Si substituting for Co at the Σ9 (221)[1-10] symmetric tilt grain boundary in fluorite CoSi2 (solute coverage of 0.79 nm⁻²) was studied in LAK + Landauer transport (remark: the same calculation in r2SCAN missed its lab check on pure metals' clean boundaries; may not be converged), where its segregation-induced change in GB specific resistance equals -0.16 fΩ m², its RA equals 1.90 fΩ m², its mean electron reflection probability equals 60.5 % and its Landauer conductance per unit area equals 0.3187 ×10¹⁵ S/m².
COBr → CBr + O (gas phase) was studied in CCSD(T)//ωB97X-D3(BJ) (remark: not checked against measurements), where its dissociation energy at 0 K equals 7.51 eV.
the gas-phase reaction Al(dmamp)3 → Al(dmamp)2 + dmamp (dmamp: 1-dimethylamino-2-methyl-2-propoxo) was studied in ωB97M-V//PBE0-D3(BJ) (remark: not checked against measurements), where its BDE at 298 K equals 527.4 kJ mol⁻¹, its ΔrG (298 K, 1 bar) equals 460 kJ mol⁻¹, its ΔrG (500 K, 1 bar) equals 412 kJ mol⁻¹ and its ΔrG (700 K, 1 bar) equals 364 kJ mol⁻¹.
tin substituting for germanium in a free-standing black-phosphorus-like puckered GeSe monolayer was studied in rev-vdW-DF2 (remark: not checked against measurements), where its formation energy when neutral (from α-Sn and diamond-structure Ge) equals -0.35 eV.
Within rev-vdW-DF2, cyclo[CH2CH2CH2CHCHCH] adsorbed on Si-terminated Mo3Si(110) is found to have a q_ads (Bader) of -0.60 e, a ΔΦ (after minus before adsorption) at one adsorbate per 1.35 nm² of -0.56 eV and a harmonic ν_max of the adsorbate of 3072 cm-1.
Al(CH3)3(a) → Al(CH3)2(a) + CH3(a) on bromine-precovered molybdenum (110) at 5.3 Br nm⁻² (lateral cell area: 1.12 nm²) was studied in harmonic transition-state theory on r2SCAN+rVV10//rev-vdW-DF2 (remark: the same calculation in rev-vdW-DF2 missed its lab check on clean surfaces' barriers; the layer rearranges into a higher form than its reference, and a lower one may exist; may be too fast, as any rise to the separated fragments isn't counted), where its log10 of the reactive sticking probability at 300 °C, assuming no blocking by the layer equals 0.0.
A Sn substitutional on Hf in baddeleyite-type hafnium oxide (charge -1, spin 1/2, about C1 symmetry, nucleus: O with 2 Hf at 2.01 to 2.10 Å and 1 Sn at 2.06 Å, 2.06 Å from the atom with the most spin) was studied in HSE06 (remark: this charge is never the stable one), where its PAW-sphere p spin population of the atom equals 0.046 electrons.
Within r2SCAN, the complex formed by interstitial H and a Si vacancy in zinc-blende SiGe (ordered alloy, charge state +1, C_3v symmetry) (remark: the cell may be too small) is found to have a length of the H–Ge bond at the defect center in a supercell of 64 lattice sites with single-k-point sampling of 1.537 Å and a total spin moment m_spin of 0 μB.
(Be, Ti)-codoped w-AlN with Be on 8.33% and Ti on 8.33% of cation sites (relaxed lattice parameters and positions (zero stress), one Al40Be4Ti4N48 SQS, no configurational averaging) was studied in LDA, where its clamped static relative permittivity perpendicular to the c axis equals 9.18 and its static dielectric constant along c at fixed strain equals 12.00.
Within r2SCAN+rVV10, the reaction O-[C3H9Si]* + Mo(NtBu)2(NMe2)2 → O-Mo(NtBu)2(NMe2)* + [C3H9Si]NMe2 (Mo(NtBu)2(NMe2)2 = bis(tert-butylimido)bis(dimethylamido)molybdenum) at a full inhibitor layer of (dimethylamino)trimethylsilane (bound by SiMe3(NMe2) + H* → SiC3H9* + C2H7N; 2.7 per nm²), less one molecule per cell, on amorphous Al2O3 surface with an OH density of 7.2 nm⁻² (slab cell with a surface area of 1.11 nm²) (remark: not checked against measurements; one patch of a glass that a learned potential made; the slab has a lower form) is found to have a ΔE‡ relative to the separated reactants of 0.54 eV, a reaction energy to the adsorbed products, relative to the separated reactants of 0.09 eV and a net reaction energy with reactants and products at infinite separation of 0.00 eV.
A Cl substitutional on O in m-zirconia (at the 4e position, surrounded by 3 zirconium and 1 oxygen atoms averaging 2.21 Å away) was studied in r2SCAN with HSE06 band edges + a polaron self-interaction correction (remark: such peaks were too low in GaN; this method missed its lab check on levels), where its luminescence band maximum for radiative capture of a hole by the defect with charge 0 equals 4.08 eV.
Within optB88-vdW//rev-vdW-DF2, the reaction CF3C(O)2CHC(O)CF2O* → CF2C(O)CHC(CF3)(O)O* + O* on Cu(111) (remark: the same calculation in rev-vdW-DF2 missed its lab check) is found to have an ETS − EIS, with the adsorbed reactant as initial state of 1.55 eV.